{"compound": "Cu2In2SSe3", "space_group": "C2", "system": "Cl substituting for Se (site 1 of 2), 16.7% Cl", "method": "PBEsol", "theoretical energy separation between the highest filled and lowest empty states [eV]": 0.000}
{"compound": "GeSi3", "space_group": "R-3m", "system": "neutral Ge vacancy defect (VGe), 32-atom host supercell", "method": "LDA", "theoretical energy separation between the highest filled and lowest empty states [eV]": 0.000}
{"compound": "KSb2", "space_group": "C2/m", "system": "Sr-on-K substitution (SrK), with 16.7% strontium", "method": "r²SCAN", "theoretical energy separation between the highest filled and lowest empty states [eV]": 0.000}
{"compound": "rock-salt ScN", "system": "O-on-N substitution (ON), with 3.7% oxygen", "method": "PBE", "theoretical energy separation between the highest filled and lowest empty states [eV]": 0.000}